Calculated properties

Within HSEsol, HfTa2C2 (Immm) is found to have an average DOS within approximately ±0.2 eV of the Fermi level of 0.237 states/eV per atom, a Voigt–Reuss–Hill shear modulus of 160.2 GPa, a Hill-averaged Young's modulus of 393.2 GPa, a Poisson's ratio (Voigt–Reuss–Hill average) of 0.227, a vL (polycrystal) of 5.701 km/s and a polycrystalline shear wave velocity of 3.387 km/s.